- trigonal NiPtCoSi6 (space group #156): r2SCAN N(E) within ~0.2 eV of E_F 0.155 states/eV per atom